Computed values

CH2CH(a) → CH2(a) + CH(a), Ti5Si3(0001), Si/Ti termination was studied in rev-vdW-DF2 (remark: the program warned about an electronic state), where its C-C distance in the transition state (breaking bond) equals 2.05 Å, its magnitude of the transition state's imaginary frequency (rigid slab) equals 390 cm-1, its net Bader charge on the adsorbate in the transition state equals -1.84 e and its zero-point correction to the forward barrier equals -0.05 eV.